[r2SCAN+rVV10] (C₂H₆)(CH₄)(HCl)₂(PBrF₂) (space group #2), (101) surface (remark: perhaps lowered by a distortion): E_surf = 0.08 J m-2
[DFT (r2SCAN)] aluminium antimonide (AlSb), (210) surface: E_surf = 0.87 J m-2
[DFT-PBEsol] (103) VTc₂Si surface (space group #123): E_surf = 2.84 J m-2
[DFT (r2SCAN)] (112̄0) IrBO₃ surface (space group #176): E_surf = 1.57 J m-2
[DFT (r2SCAN)] (101̄3) Ba₂YMgSb₃ surface (space group #194) (remark: may be polar): E_surf = 0.69 J m-2
[DFT (r2SCAN)] (001) Ca₄GeSi₃N₈ surface (space group #81): E_surf = 1.94 J m-2
[r2SCAN+rVV10] (102) chalcopyrite lithium gallium ditelluride surface (space group #122): E_surf = 0.46 J m-2
[DFT (r2SCAN)] (112̄3) Ga₄BiSb₃ surface (space group #160): E_surf = 0.59 J m-2
[DFT (r2SCAN)] TiNiZn2 (space group Fm-3m), (100) surface, no spin: E_surf = 1.56 J m-2
[DFT (r2SCAN)] HgTiS2 (space group P63/mmc), (0001) surface: E_surf = 0.09 J m-2
[DFT (r2SCAN)] HfSn2O6 (space group Pnnm), (110) surface: E_surf = 1.62 J m-2
[DFT-PBEsol] La3GaO6 (space group R-3), (21-34) surface: E_surf = 0.83 J m-2
[DFT (r2SCAN)] (102) NiZnAl₄ surface (space group #123), no spin: E_surf = 1.04 J m-2
[r2SCAN+rVV10] (101̄1) Po₂Te₃ surface (space group #152) (remark: may be polar): E_surf = 0.33 J m-2
[DFT (r2SCAN)] (131) TiNb₂C₃ surface (space group #12): E_surf = 1.65 J m-2
[DFT (r2SCAN)] Li2SrO (space group P4/nmm), (110) surface: E_surf = 0.51 J m-2